When the CdSTe4Zn4(100) surface [Imm2] (6.5-Å-thick slab) is calculated with DFT-PBE, the mean NN distance is 2.529 Å, the extent of the slab's atomic coordinates along the surface normal is 4.739 Å and the shortest interatomic distance is 2.283 Å.
We ran rev-vdW-DF2 on an ultrathin sheet of 2H graphite (C) (N = 3 layers) and found that its mean NN distance is 1.423 Å, its vertical distance between the top and bottom atoms is 6.685 Å and its avg. interlayer spacing is 3.342 Å.
When the (11-20) surface of In2AlSb3 [P3m1] (4.5 Å film) is calculated with DFT-r2SCAN, the mean NN distance is 2.712 Å, the extent of the slab's atomic coordinates along the surface normal is 3.044 Å and the shortest interatomic distance is 2.622 Å.
We ran DFT-PBEsol on the (010) surface of Cd3HgZnTe5 (cadmium mercury zinc telluride) [Cm] (9.1-Å-thick slab) and found that its mean NN distance is 2.701 Å, its extent of the slab's atomic coordinates along the surface normal is 7.384 Å and its shortest interatomic distance is 2.578 Å.
When the (010) surface of CdHg2Zn3Se6 (cadmium mercury zinc selenide) [Cm] (6.3-Å-thick slab) is calculated with DFT-PBE, the mean NN distance is 2.485 Å, the extent of the slab's atomic coordinates along the surface normal is 4.690 Å and the shortest interatomic distance is 2.415 Å.
We ran PBE+D3(BJ) on an ultrathin sheet of GaS (gallium sulfide) [R-3m] (N = 2 layers) and found that its mean NN distance is 2.345 Å, its vertical distance between the top and bottom atoms is 12.32 Å and its avg. interlayer spacing is 7.700 Å.
We ran DFT-PBE on the CdPbSTe(11-20) surface [R3m] (8.5-Å-thick slab) and found that its mean NN distance is 2.607 Å, its extent of the slab's atomic coordinates along the surface normal is 7.650 Å and its shortest interatomic distance is 2.436 Å.
We ran DFT-PBEsol on a film with its surfaces parallel to the (010) planes of GeSiTh2 (film thickness ~12 Å, plane indexed on the ordered lattice, Lu replacing the outermost Th atoms) and found that its mean NN distance is 2.829 Å, its vertical distance between the top and bottom atoms is 10.14 Å and its shortest interatomic distance between a substituted site and the remainder of the film is 2.798 Å.
When the L10 FeNi(110) surface [P4/mmm] (10.5-Å-thick slab) is calculated with DFT-PBEsol, the mean NN distance is 2.447 Å, the extent of the slab's atomic coordinates along the surface normal is 8.719 Å and the shortest interatomic distance is 2.424 Å.
We ran DFT-PBEsol on the (001) surface of LiAlSi (lithium aluminum silicide) [P4/nmm] (19.9-Å-thick slab) and found that its mean NN distance is 2.607 Å, its extent of the slab's atomic coordinates along the surface normal is 17.70 Å and its shortest interatomic distance is 2.542 Å.
When the (110) surface of ZrTiSi4 (zirconium titanium silicide) [F222] (6.4-Å-thick slab) is calculated with DFT-PBE, the mean NN distance is 2.507 Å, the extent of the slab's atomic coordinates along the surface normal is 5.720 Å and the shortest interatomic distance is 2.439 Å.
When the Al3NPSb(010) surface [Cm] (5.4-Å-thick slab) is calculated with DFT-r2SCAN, the mean NN distance is 2.078 Å, the extent of the slab's atomic coordinates along the surface normal is 4.787 Å and the shortest interatomic distance is 1.804 Å.
When the MgSb2Si(010) surface [Pna2_1] (13.5-Å-thick slab) is calculated with DFT-PBE, the mean NN distance is 2.639 Å, the extent of the slab's atomic coordinates along the surface normal is 12.36 Å and the shortest interatomic distance is 2.483 Å.
When a film with its surfaces parallel to the (010) planes of Au2GeK2Se4 (film thickness ~10 Å, plane indexed on the ordered lattice, Te replacing the outermost Se atoms) is calculated with DFT-PBE, the mean NN distance is 2.657 Å, the vertical distance between the top and bottom atoms is 10.33 Å and the shortest interatomic distance between a substituted site and the remainder of the film is 2.584 Å.
We ran DFT-PBE on AsO5Ta [P4/nmm] (remark: doubtful) and found that its mean NN distance is 1.755 Å and its c lattice constant is 3.983 Å.
When the (100) surface of Pt-Ni-Al compound PtNiAl2 [I4/mmm] (4.1-Å-thick slab) is calculated with DFT-r2SCAN, the mean NN distance is 2.485 Å, the extent of the slab's atomic coordinates along the surface normal is 2.149 Å and the shortest interatomic distance is 2.437 Å.
We ran DFT-PBEsol on an ultrathin sheet of Br5CdClTi and found that its mean NN distance is 2.484 Å, its vertical distance between the top and bottom atoms is 3.017 Å, its lattice parameter a is 6.600 Å, its unit-cell parameter b is 6.719 Å, its average distance between Cl and its 2 nearest neighbours is 2.515 Å and its average distance between Br and its 2 nearest neighbours is 2.623 Å.
When the GeO4Ti(100) surface [Cmmm] (12.8-Å-thick slab) is calculated with DFT-PBEsol, the mean NN distance is 1.852 Å, the extent of the slab's atomic coordinates along the surface normal is 12.24 Å and the shortest interatomic distance is 1.796 Å.
We ran rev-vdW-DF2 on a film with its surfaces parallel to the (001) planes of SnSe (tin selenide) (ca. 12 Å thick, outermost selenium exchanged for sulfur) and found that its mean NN distance is 2.666 Å, its vertical distance between the top and bottom atoms is 8.932 Å and its shortest interatomic distance between a substituted site and the remainder of the film is 2.607 Å.
We ran PBE+D3(BJ) on an ultrathin sheet of TaNbS4 (tantalum niobium sulfide) [Cm] (layer count 1) and found that its mean NN distance is 2.466 Å, its vertical distance between the top and bottom atoms is 3.165 Å, its lattice parameter a is 3.306 Å and its unit-cell parameter b is 5.747 Å.
We ran rev-vdW-DF2 on an ultrathin sheet of Bi4GeSnTe8 [C2/m] (N = 2 layers) and found that its mean NN distance is 3.060 Å, its vertical distance between the top and bottom atoms is 25.10 Å and its avg. interlayer spacing is 13.92 Å.
When a (111) film of NiSi2 (about 12 Å thick, with Cu for the outermost Si) is calculated with DFT-PBEsol, the mean NN distance is 2.253 Å, the vertical distance between the top and bottom atoms is 10.25 Å and the shortest interatomic distance between a substituted site and the remainder of the film is 2.306 Å.
We ran DFT-r2SCAN on a sheet of Pt2Pd2Se4Te3S and found that its mean NN distance is 2.434 Å, its vertical distance between the top and bottom atoms is 1.854 Å, its lattice parameter a is 8.275 Å, its unit-cell parameter b is 8.357 Å, its average distance between S and its 3 nearest neighbours is 2.321 Å and its average distance between Te and its 3 nearest neighbours is 2.578 Å.
When the (001) surface of baddeleyite-type NbNO [P21/c] (10.2 Å film) is calculated with DFT-PBEsol, the mean NN distance is 1.947 Å, the extent of the slab's atomic coordinates along the surface normal is 9.831 Å and the shortest interatomic distance is 1.892 Å.